Calculated properties

tetragonal Co13La6Sn in I4/mcm, (001) slab, top layer half a layer of Sn, then 2 La / r²SCAN / site-projected magnetic moment of the outermost Co atoms: 1.87 μB
antiperovskite CFe3Sn, (110) slab, top layer half a layer of Fe, then FeSnC / r²SCAN / site-projected magnetic moment of the outermost Fe atoms: 2.50 μB
triclinic MgV4O10·4H2O in P-1, (100) slab, top layer O, then H / r²SCAN+U / site-projected magnetic moment of the outermost V atoms: 0.02 μB
orthorhombic cesium europium tribromide in Pnma, (010) slab, top layer half a layer of CsBr, then Br / r²SCAN+rVV10 / site-projected magnetic moment of the outermost Eu atoms: 6.88 μB
DyCrO4 in I41/amd, (100) surface, ending in O over DyCrO2 / r²SCAN (remark: 4f moments left out) / site-projected magnetic moment of the outermost Cr atoms: 0.64 μB
monoclinic O6TiVY2 in P2_1/c, (111) slab, top layer 3 O, then O / r²SCAN+U / site-projected magnetic moment of the outermost V atoms: 2.01 μB
tetragonal CeCo2Si2 in I4/mmm, (001) slab, top layer half a layer of Ce, then Si / r²SCAN / site-projected magnetic moment of the outermost Ce atoms: 0.96 μB / site-projected magnetic moment of the outermost Co atoms: 0.77 μB
tetragonal CeGe2Rh2 in I4/mmm, (103) slab, top layer Rh, then Ge / r²SCAN / site-projected magnetic moment of the outermost Ce atoms: 0.97 μB
monoclinic Si4U2W3 in P2_1/c, (100) slab, top layer Si, then U / r²SCAN / site-projected magnetic moment of the outermost U atoms: 2.29 μB
monoclinic Al2Ce3I2 in C2/m, (20-1) slab, top layer I, then Ce / r²SCAN+rVV10 / site-projected magnetic moment of the outermost Ce atoms: 1.16 μB
tetragonal Cu4ScTi in P4/mmm, (110) slab, top layer Cu4ScTi, then Cu4ScTi / r²SCAN / site-projected magnetic moment of the outermost Ti atoms: 0.32 μB
NASICON-type MnO24P6Ti4, (01-12) slab, top layer P, then 2 O / r²SCAN+U / site-projected magnetic moment of the outermost Mn atoms: 4.12 μB
orthorhombic MnPd2 in Pnma, (100) slab, top layer Pd, then MnPd / r²SCAN / site-projected magnetic moment of the outermost Mn atoms: 4.27 μB
monoclinic CoO10P2V2 in P2_1/c, (10-1) slab, top layer V, then 2 O / r²SCAN+U / site-projected magnetic moment of the outermost V atoms: 0.66 μB / site-projected magnetic moment of the outermost Co atoms: 2.51 μB
rhombohedral cobalt titanium trioxide in R-3, (0001) slab, top layer Co, then 3 O / r²SCAN+U / site-projected magnetic moment of the outermost Co atoms: 2.41 μB
orthorhombic CaCrF7Sr in Pnma, (010) slab, top layer F, then F and SrCaCrF3 / r²SCAN+U / site-projected magnetic moment of the outermost Cr atoms: 2.38 μB